Calculated properties

Ba-Ca compound Ba2Ca (R-3m)
functional: r2SCAN
CIE L*: 80
redness (a*): 3
colour coordinate b*: -3
C* value in CIELAB color space: 4

scandium ruthenium iridium silicide ScRuIrSi (F-43m)
functional: r2SCAN
CIE L*: 77
redness (a*): -5
colour coordinate b*: 10
C* value in CIELAB color space: 11

Sc2AgSn4 (I4/mmm)
functional: r2SCAN
CIE L*: 83
redness (a*): -1
colour coordinate b*: 3
C* value in CIELAB color space: 3

calcium iridium platinum germanide CaIrPtGe2 (I-4m2)
functional: r2SCAN
CIE L*: 75
redness (a*): 3
colour coordinate b*: 6
C* value in CIELAB color space: 6

V-Ni-Sn compound VNi6Sn (P4/mmm)
functional: r2SCAN
CIE L*: 86
redness (a*): -2
colour coordinate b*: 4
C* value in CIELAB color space: 4

Na2MgCrH6 (P4/mmm)
functional: r2SCAN
CIE L*: 29
redness (a*): 10
colour coordinate b*: -5
C* value in CIELAB color space: 11

Hf8Pd3In (P4/mmm)
functional: r2SCAN
CIE L*: 79
redness (a*): 2
colour coordinate b*: 2
C* value in CIELAB color space: 2

Ca-Pt-Zn compound CaPtZn (P-62m)
functional: r2SCAN
CIE L*: 84
redness (a*): -6
colour coordinate b*: 16
C* value in CIELAB color space: 17

Hf6BP2 (P-62m)
functional: r2SCAN
CIE L*: 80
redness (a*): 0.00
colour coordinate b*: 2
C* value in CIELAB color space: 2

Mn-Rh-Cu compound MnRh2Cu (P4/mmm)
functional: r2SCAN
CIE L*: 83
redness (a*): 0.00
colour coordinate b*: -2
C* value in CIELAB color space: 2

Ni-Pt compound Ni3Pt (C2/m)
functional: r2SCAN
CIE L*: 86
redness (a*): 0.00
colour coordinate b*: 3
C* value in CIELAB color space: 3

V-Mo-Ru compound V5Mo4Ru (P4/mmm)
functional: r2SCAN
CIE L*: 82
redness (a*): 0.00
colour coordinate b*: 1
C* value in CIELAB color space: 1

Ca-La-Pd-Zn compound CaLaPdZn (F-43m)
functional: r2SCAN
CIE L*: 76
redness (a*): -12
colour coordinate b*: 6
C* value in CIELAB color space: 13

TiNbZn (P4/nmm)
functional: r2SCAN
CIE L*: 81
redness (a*): 6
colour coordinate b*: 2
C* value in CIELAB color space: 6

MgPd2Te (P4/mmm)
functional: r2SCAN
CIE L*: 74
redness (a*): 0.00
colour coordinate b*: 0.00
C* value in CIELAB color space: 1

Sc-Ta-Ru compound Sc4TaRu5 (P4/mmm)
functional: r2SCAN
CIE L*: 74
redness (a*): 4
colour coordinate b*: 0.00
C* value in CIELAB color space: 4

Ca-Y-In compound CaYIn2 (P4/mmm)
functional: r2SCAN
CIE L*: 82
redness (a*): -1
colour coordinate b*: -4
C* value in CIELAB color space: 4

CaRh4P2 (P42/mnm)
functional: r2SCAN
CIE L*: 84
redness (a*): 0.00
colour coordinate b*: 2
C* value in CIELAB color space: 2

SrScZn17 (R3m)
functional: r2SCAN
CIE L*: 84
redness (a*): -1
colour coordinate b*: -5
C* value in CIELAB color space: 5

holmium nickel phosphide HoNiP (P63/mmc)
functional: r2SCAN
CIE L*: 71
redness (a*): 9
colour coordinate b*: 14
C* value in CIELAB color space: 17

Mg-Pd-Sn-Bi compound Mg2Pd4SnBi (R-3m)
functional: r2SCAN
CIE L*: 72
redness (a*): 3
colour coordinate b*: -3
C* value in CIELAB color space: 5

strontium calcium antimonide Sr3CaSb2 (Immm)
functional: r2SCAN+rVV10
CIE L*: 62
redness (a*): 0.00
colour coordinate b*: -13
C* value in CIELAB color space: 13

Sr2Pt6GeSi (C2/m)
functional: r2SCAN
CIE L*: 78
redness (a*): 1
colour coordinate b*: 1
C* value in CIELAB color space: 2

La5Sn3As (P63/mcm)
functional: r2SCAN
CIE L*: 73
redness (a*): -3
colour coordinate b*: 4
C* value in CIELAB color space: 5